Calculated properties

Crystal, Symmetry, Theory, Result
AgUS3, Pnma, r2SCAN with independent particles and HSE06's gap, polarization anisotropy of the absorption onset 0.03 eV; ion-clamped dielectric constant within the independent-particle approximation (IPA) 9.83; theoretical maximum solar cell efficiency for a film 30 nm thick 19.2 %; α at λ = 589 nm 28.25 per μm
TmCuO3, No. 62, r2SCAN+U+rVV10 with independent particles and r2SCAN+U+rVV10's gap, polarization anisotropy of the absorption onset 0.06 eV; ion-clamped dielectric constant within the independent-particle approximation (IPA) 10.67